Mg2Ti in P-3m1
functional: r²SCAN
interband ε2 (0.5 eV): 77
interband ε2 (0.75 eV): 66
interband ε2 (1 eV): 41
interband ε2 (1.25 eV): 55
interband ε2 (1.5 eV): 63
interband ε2 (2 eV): 21

tetragonal MoMnCo$_2$ in #123
functional: r²SCAN
magnetic moment: 1.71 μB per atom

tetragonal Ba$_5$Ho$_8$Mn$_4$O$_{21}$ in #87
functional: r2SCAN+U
mean Bader charge (Ba): 1.52 e
mean Bader charge (Ho): 2.14 e
mean Bader charge (Mn): 1.41 e
mean Bader charge (O): -1.44 e

Ba2La2MgTi3O12 in R-3m
functional: r2SCAN shifted to the HSE06 gap
refractive index at 589 nm (across c): 2.27
refractive index at 589 nm (along c): 2.29

orthorhombic Ca$_2$NiRhSn$_2$ in #26
functional: r²SCAN
states at Fermi level with spin-orbit coupling: 0.49 per eV per atom

NaHSe2 in P1
functional: r²SCAN
electron density of states mass: 2.8 m_e
effective density of conduction states at 300 K: 1.2e+20 per cm³
distance to the next conduction band: 0.03 eV
hole mass: 0.68 m_e
hole density of states mass: 2.5 m_e
effective density of valence states at 300 K: 9.8e+19 per cm³

tetragonal CsNpO$_4$ in #123
functional: r²SCAN
volume: 19.1 Å³ per atom

Y6PS5 in C2/m
functional: r²SCAN
plasma frequency: 4.89 eV
rms Fermi velocity: 7.09 ×10⁵ m/s
resistivity times mean free path: 15.6 ×10⁻¹⁶ Ω m²
lowest plasma frequency: 4.54 eV
highest plasma frequency: 5.18 eV
resistivity times mean free path along best axis: 14.2 ×10⁻¹⁶ Ω m²

hexagonal K$_6$MnTe$_4$ in #186
functional: r2SCAN+rVV10
distance to the next valence band of its spin: 0.06 eV

Au2Al in Pnnm
functional: r²SCAN
nearest neighbours (Au–Al): 2.65 Å

monoclinic Rb$_2$NpBr$_4$Cl$_2$ in #12
functional: r2SCAN+rVV10
effective density of valence states at 300 K: 1.9e+20 per cm³
distance to the next valence band of its spin: 0.01 eV
distance to the valence top of the other spin: 0.70 eV

tetragonal AgPS$_3$ in #136
functional: HSE
calculated band gap: 2.51 eV